| formula | space group | functional | result |
|---|---|---|---|
| N₂Se₃O | Cc, No. 9 | r2SCAN+D3(BJ) | ρ_calc 3.953 g/cc; average nearest-neighbor distance 1.718 Å; cell length a 8.069 Å; cell parameter along the b axis 9.480 Å; c lattice constant 7.026 Å; lattice angle β of the conventional cell 118.5 deg |
| GePSe | P1̄, No. 2 | r2SCAN+D3(BJ) | ρ_calc 4.277 g/cc; average nearest-neighbor distance 2.321 Å; average distance from P to its 3 nearest neighbors 2.326 Å |
| SbAs5P6 | P31m | r2SCAN+D3(BJ) | ρ_calc 3.990 g/cc; average nearest-neighbor distance 2.387 Å; cell length a 6.032 Å; c lattice constant 9.010 Å; average distance from As to its 3 nearest neighbors 2.373 Å; average distance from Sb to its 3 nearest neighbors 2.554 Å |
| Ga₂CuNi | I4̄m2, No. 119 | DFT-r2SCAN | ρ_calc 8.658 g/cc; average nearest-neighbor distance 2.551 Å; cell length a 3.607 Å; c lattice constant 7.714 Å; mean Ni-site bond distance (CN = 12) 2.611 Å |
| V₂Se | P4/nmm, No. 129 | r2SCAN+D3(BJ) | ρ_calc 6.476 g/cc; average nearest-neighbor distance 2.533 Å; cell length a 3.127 Å; c lattice constant 9.484 Å; mean Se-site bond distance (CN = 9) 2.792 Å |
| ordered Mg₀.₂₅Cd₀.₇₅Te | C2/m, No. 12 | DFT-r2SCAN | ρ_calc 6.448 g/cc; cell length a 14.25 Å; cell parameter along the b axis 4.284 Å; c lattice constant 7.471 Å; lattice angle β of the conventional cell 99.99 deg; mean Te-site bond distance (CN = 6) 3.043 Å |
| GaMg₅ | R32, No. 155 | DFT-r2SCAN | ρ_calc 2.506 g/cc; average nearest-neighbor distance 3.085 Å; cell length a 5.393 Å; c lattice constant 15.09 Å; mean Ga-site bond distance (CN = 12) 3.098 Å |
| Au₃RhTi₄ | I4/mmm, No. 139 | DFT-PBEsol | ρ_calc 11.75 g/cc; average nearest-neighbor distance 2.804 Å; cell length a 5.627 Å; c lattice constant 7.906 Å; mean Ti-site bond distance (CN = 12) 2.807 Å |